Computed values

When PdCuGe in C2/m, monoclinic is calculated with r²SCAN, the modulus of rigidity is 33.9 GPa, the elastic modulus is 93.7 GPa, the Poisson coefficient is 0.38, the volumetric mass density is 9.33 g/cm³, the incompressibility K is 124 GPa and the elastic anisotropy index Aᵁ is 4.4.

We ran r²SCAN+rVV10 on Cs$_8$Au$_3$Br$_4$F in R$\bar{3}$m, rhombohedral and found that its mean net atomic charge of Cs from Bader analysis is 0.82 e, its mean net atomic charge of Au from Bader analysis is -0.78 e, its mean net atomic charge of Br from Bader analysis is -0.83 e and its mean net atomic charge of F from Bader analysis is -0.90 e.

We ran r²SCAN on Pd$_{13}$Sb$_2$ in P$\bar{1}$, triclinic and found that its Sb-site V$_{zz}$ is 2.63 ×10²¹ V/m², its EFG asymmetry parameter η at the Sb site is 0.12, its magnitude of C$_Q$(Sb) is 34.5 MHz and its position of the highest-frequency peak in the antimony NQR spectrum is 10.3 MHz.

When DyMoB$_4$ in Pbam, orthorhombic is calculated with r²SCAN, the Dy 5d orbital occupancy per atom is 2.0, the centre of gravity of the occupied Dy 5d states with respect to the top of the valence band is -3.64 eV, the Mo 4d orbital occupancy per atom is 5.0, the centre of gravity of the occupied Mo 4d states with respect to the top of the valence band is -3.08 eV, the B 2p orbital occupancy per atom is 2.5 and the centre of gravity of the occupied B 2p states with respect to the top of the valence band is -4.20 eV.

When TiNiK₂Se₄ in C2/c, #15 is calculated with r²SCAN+rVV10, the mean net atomic charge of K from Bader analysis is 0.84 e, the mean net atomic charge of Ni from Bader analysis is 0.54 e, the mean net atomic charge of Ti from Bader analysis is 1.61 e and the mean net atomic charge of Se from Bader analysis is -0.96 e.

When CoAuAl$_2$ in P4/mmm, tetragonal is calculated with r²SCAN, the density of states at the Fermi energy is 0.17 per eV per atom.

When Hf$_2$CuAs$_3$ in P$\bar{4}$m2, tetragonal is calculated with r²SCAN, the avg. Bader vol. (Hf) is 13.4 Å^3, the avg. Bader vol. (Cu) is 14.1 Å^3 and the avg. Bader vol. (As) is 22.4 Å^3.

When C$_7$H$_{13}$N$_3$O$_3$ in P2$_1$, monoclinic is calculated with r²SCAN+rVV10, the electron DOS mass m$_{de}$ is 15 m₀, the N$_c$ at 300 K is 1.5e+21 cm⁻³, the splitting between the lowest and second-lowest conduction bands is 0.00 eV, the effective hole mass is 28 m₀, the hole density-of-states effective mass is 15 m₀ and the valence-band effective DOS at 300 K is 1.5e+21 cm⁻³.

We ran r²SCAN on Co$_2$Rh$_3$Pt$_3$ in Pmmm, orthorhombic and found that its density of states at the Fermi energy is 0.85 per eV per atom.

We ran HSE on Li$_4$TaVO$_6$ in C2, monoclinic and found that its max abs(m) in V atomic spheres is 1.50 μ_B.

We ran r²SCAN on Hf$_6$ON$_2$ in P$\bar{3}$1m, trigonal and found that its incompressibility is 189 GPa.

When V$_3$O$_5$F in P$\bar{1}$, triclinic is calculated with r²SCAN+U, the V/N is 10.2 Å³/atom.

We ran r²SCAN on Zr$_4$InSbN$_2$ in P$\bar{6}$m2, hexagonal and found that its elastic constant C$_{11}$ is 193 GPa, its elastic constant C$_{12}$ is 103 GPa, its elastic constant C$_{13}$ is 114 GPa, its elastic constant C$_{33}$ is 242 GPa and its elastic constant C$_{44}$ is 94.2 GPa.

We ran r²SCAN on La2Ir5B2 in R-3m and found that its ε$_2$^inter(0.5 eV) is 73, its ε$_2$^inter(0.75 eV) is 54, its ε$_2$^inter(1 eV) is 39, its ε$_2$^inter(1.25 eV) is 36, its ε$_2$^inter(1.5 eV) is 26 and its ε$_2$^inter(2 eV) is 23.

We ran r²SCAN on ZrTaGa in Ima2 and found that its Zr 4d contribution to N(E$_F$) in states per eV per Zr atom is 0.52, its Ta 5d contribution to N(E$_F$) in states per eV per Ta atom is 0.50, its Ga 4s contribution to N(E$_F$) in states per eV per Ga atom is 0.008 and its Ga 4p contribution to N(E$_F$) in states per eV per Ga atom is 0.12.

When CaPaAsO$_2$ in I4mm, tetragonal is calculated with HSE, the theoretical smallest direct gap is 0.87 eV, the bandgap calculated with spin–orbit coupling (SOC) is 0.51 eV and the theoretical spin-orbit-corrected direct band-gap energy is 0.63 eV.

When Hf$_5$Au$_3$ in P4/mmm, tetragonal is calculated with r²SCAN, the magnetic moment is 0.00 μB/atom.

We ran r²SCAN on Mg3Pd12Sb in P4/mmm and found that its N(E$_F$) with SOC is 0.75 per eV per atom.

We ran r²SCAN on TaFe$_4$Ir in F$\bar{4}$3m, cubic and found that its 450 nm reflectance is 58 %, its 550 nm reflectance is 60 %, its 633 nm reflectance is 60 % and its 650 nm reflectance is 60 %.

When TlBeInF4 in P21/m is calculated with r²SCAN shifted to the HSE06 gap, the refractive index at 589 nm for light polarized at 36° to a is 1.90, the principal refractive index at 589 nm (axis inclined 25° to c) is 2.06 and the index of refraction for b-polarized light (589 nm) is 2.57.

When Cr$_3$As in Pm$\bar{3}$n, cubic is calculated with r²SCAN, the magnetic moment is 0.00 μB/atom.

We ran r²SCAN+rVV10 on Rb2KNaCl4 in Imma and found that its avg. Bader vol. (Rb) is 28.1 Å^3, its avg. Bader vol. (K) is 20.6 Å^3, its avg. Bader vol. (Na) is 10.3 Å^3 and its avg. Bader vol. (Cl) is 38.6 Å^3.

When ZrTi$_6$Ge$_4$ in R$\bar{3}$m, rhombohedral is calculated with r²SCAN, the plasma frequency is 2.96 eV, the RMS Fermi velocity is 2.91 ×10⁵ m/s, the resistivity–mean free path product (ρλ) is 17.2 ×10⁻¹⁶ Ω m², the plasma frequency along the direction where it is lowest is 1.31 eV, the plasma frequency along the direction where it is highest is 3.50 eV and the ρλ along the most favorable axis is 12.5 ×10⁻¹⁶ Ω m².

We ran r²SCAN on Rb$_2$PbNb$_2$O$_7$ in Imm2, orthorhombic and found that its ΔE$_{hull}$ is 0.0 meV/atom, its atomization energy per atom is 5.57 eV atom⁻¹, its volumetric mass density is 6.02 g/cm³ and its formation energy per atom including spin-orbit coupling is -2.458 eV atom⁻¹.